DFT results

## monoclinic HfO₂(010) sandwiched between TiN(001) electrodes with an excess of 3.7 O atoms/nm², O atom (bonded to 3 Hf at 2.08 to 2.27 Å; 2.3 Å from the defect's centre; 4.7 Å into the monoclinic HfO2(010) from the electrode's outer plane) at an O vacancy (4.3 Å into the monoclinic HfO2(010) from the electrode's outer plane) in a stack
LAK ΔSCF on r2SCAN geometries results
remark: atoms' shifts narrowly missed their lab check; one small model of the interface; includes a wider rearrangement of the stack; the oxide's binding energies are probably too high
binding energy of the oxygen 1s core level from the Fermi energy, calibrated using one experimental line: 530.90 eV

## C₂H₂ on the Ni/Si-terminated NiSi(010) surface (b < a < c setting)
detailed balance with unit sticking on optB88-vdW//rev-vdW-DF2 results
remark: the same calculation in rev-vdW-DF2 missed its lab check on binding energies
log10(k_des/s⁻¹) at 200 °C: -10.7
log10(k_des/s⁻¹) at 300 °C: -5.9
log10(k_des/s⁻¹) at 400 °C: -2.5

## amorphous InGaZnO₄ cooled from the melt at 3 K/ps, O atom (bonded to 2 In and 1 Zn; 3.63 Å from the defect) at an O vacancy (charge +2; the missing O was bonded to 1 Ga and 2 Zn; nearest metals Ga at 2.0 Å, Zn at 2.1 Å, Zn at 2.7 Å, Ga at 3.1 Å and Ga at 3.1 Å)
HSE06 on r2SCAN geometries results
remark: such values missed their lab check; a learned potential made the glass; the structure isn't a minimum in HSE06; includes a lasting rearrangement of the glass
¹⁷O QCC (C_Q): 4.99 MHz

## MoCl5 adsorbed on Ir(111), with a quarter layer of O in fcc hollows (2×2), coverage 0.98 per nm², reacted: split into MoCl4 (on Ir and O) and Cl (on Ir), 1 Mo-Cl bond opened
rev-vdW-DF2 results
remark: not checked against measurements; other products may be lower
reactive chemisorption energy, gas-phase reference (negative = exothermic): -3.79 eV

## wurtzite-structure AlN containing 8.33 at.% strontium and 8.33 at.% silicon relative to total cations, 0 GPa, Al₄₀Sr₄Si₄N₄₈ quasirandom supercell, single configuration, one polar domain
HSE06 hybrid DFT results
remark: the same calculation in r2SCAN+rVV10 missed its lab check
piezoelectric coefficient d33: 5.2 pm/V
piezoelectric coefficient d31: -2.2 pm/V
piezoelectric coefficient d15: -4.0 pm/V
thin-film piezoelectric coefficient d33,f along c, substrate-clamped: 3.79 pm/V

## clean TiN(100) surface, ordered monolayer of the thiol C10H5F17S (R-SH → RS* + ½ H2, R = 1H,1H,2H,2H-perfluorodecyl), surface density 3.2 molecules per nm², 2 in each cell
optB88-vdW on rev-vdW-DF2 geometries results
remark: not checked against measurements
monolayer formation energy per molecule from the uncoated substrate and the vapor (negative values favorable): -2.47 eV

## amorphous In-Ga-Zn-O (In:Ga:Zn = 1:1:2), O atom (bonded to 1 In and 3 Zn; 2.74 Å from the defect) at interstitial H (charge +1; as a hydroxyl; nearest metals Zn at 2.5 Å, Zn at 2.6 Å, Zn at 2.6 Å, Zn at 2.9 Å and Zn at 3.0 Å)
LAK on r2SCAN geometries results
remark: such values missed their lab check; a learned potential made the glass; includes a lasting rearrangement of the glass
¹⁷O QCC (C_Q): 1.74 MHz

## Rh(CH₃CH(CH₂)CH₃)Cl₂* + H* → RhCl₂* + CH₃CH(CH₃)CH₃* on the Al/Rh-terminated RhAl(110) surface
r2SCAN+rVV10//rev-vdW-DF2 results
remark: this method puts whole depositions too far uphill
ΔE of reaction with adsorbates at infinite separation: -0.52 eV

## the reaction Ru(dmbd)(CO)3* → Ru(CO)3* + dmbd* on Ru(0001) precovered with 7.5 NH per nm², 1.59 nm² cell, dmbd: 2,3-dimethylbutadiene
RPBE//rev-vdW-DF2 results
remark: a lower path may have been missed; only an estimate, as no saddle converged; the reactant is unbound in this method, so this means little
activation energy from the adsorbed reactant: 0.22 eV

## CH3 adsorbed on Mo(321)
detailed balance with unit sticking on RPBE//rev-vdW-DF2 results
remark: the same calculation in rev-vdW-DF2 missed its lab check on binding energies
log10(k_des/s⁻¹) at 200 °C: -7.9
log10(k_des/s⁻¹) at 300 °C: -3.8
log10(k_des/s⁻¹) at 400 °C: -0.8

## [Au(S₂O₃)₂]3- (solvent: water), linear, singlet, ligand bound by 2 S; ligand, in any protonation state: thiosulfate
ωB97M-V/SMD//B3LYP-D4 with no outer waters results
HOMO energy: -8.247 eV
LUMO energy (may be a diffuse state): 0.729 eV
implicit-solvent free energy of solvation: -1483.6 kJ/mol
electric dipole moment μ (centre-of-mass origin): 9.98 D

## amorphous HfO2 with 6.7 OH per nm², reaction O-H* + Hf(NMe2)4 → O-Hf(NMe2)3* + HNMe2 (Hf(NMe2)4 = tetrakis(dimethylamido)hafnium) at a full inhibitor layer of hexamethyldisilazane (bound by SiMe3(NHSiMe3) + H* → SiC3H9* + SiC3H11N; 2.5 per nm²), less one molecule per cell,, 1.19 nm² cell, gas at 10 Pa
transition-state theory on ωB97M-V//r2SCAN+rVV10 results
remark: not checked against measurements; from a constrained structure, not a true saddle; one patch of a glass that a learned potential made; the separated products may be too high; the top may be a constrained point on the way into the layer; with estimated vibrations
log10 of the net rate per site in s⁻¹ at 150 °C, ignoring competing reactions: 4.1
log10 of the net rate per site in s⁻¹ at 250 °C, ignoring competing reactions: 4.1
log10 of the net rate per site in s⁻¹ at 350 °C, ignoring competing reactions: 3.8

## bare anatase TiO2(101), reaction Ti* + H(Me2amd)(g) → Ti(Me2amd)* + H* (on O) (Me2amd = N,N'-dimethylacetamidinate) at a top Ti atom (originally bonded to 5 O), 1.55 nm² cell
RPBE//r2SCAN+rVV10 results
remark: not checked against measurements; a state may be metastable
reaction energy ΔE for taking up the ligand: 0.62 eV

## H-adatom-decorated Re_Mo in isolated 1L 2H-MoTe₂
r2SCAN+rVV10 with spin–orbit coupling results
remark: the same atoms are lower as another defect; such values missed their lab check
double donor level (2+/+) above E_v: -0.15 eV
double donor level (2+/+) below E_c: 1.19 eV
defect level ε(+2/+1) with respect to the vacuum level: -5.10 eV
donor level (+/0) above E_v: 0.47 eV
donor level (+/0) below E_c: 0.57 eV
defect level ε(+1/0) with respect to the vacuum level: -4.48 eV

## wurtzite-structure GaN containing 4.17 at.% zinc and 4.17 at.% titanium relative to total cations, σ = 0, single SQS configuration, Ga₄₄Zn₂Ti₂N₄₈
HSE06 hybrid DFT results
remark: the same calculation in r2SCAN+rVV10 missed its lab check
high-frequency dielectric constant perpendicular to the c axis: 5.21
ε_∞ parallel to c: 5.39

## L10 TiGa (space group #123)
TASK results
remark: not checked against measurements
ballistic conductance per unit area across the (001) plane: 0.616 ×10¹⁵ S/m²
ballistic conductance per unit area across the (100) plane: 0.750 ×10¹⁵ S/m²
ballistic conductance per unit area across the (110) plane: 0.822 ×10¹⁵ S/m²
ballistic conductance per unit area across the (101) plane: 0.739 ×10¹⁵ S/m²
ballistic conductance per unit area across the (111) plane: 0.814 ×10¹⁵ S/m²
direction-averaged specific Sharvin conductance: 0.760 ×10¹⁵ S/m²